monoclinic Nb2IrSi2 (C2/m), aluminum replacing silicon (Al_Si) (next to 1 Ir, 7 Nb and 1 Si), 1 in 12
functional: HSE06 hybrid DFT
substitution energy: 0.77 eV

LaCoNi (P-6m2), Zn substituting for Co, 1 in 8
functional: GGA-PBEsol
density of states within about 0.4 eV of the Fermi level: 1.056 states/eV per atom
spin polarisation near the Fermi level: -6.88 %
net spin moment of the cell: 1.475 μB
largest spin moment on one atom: 0.441 μB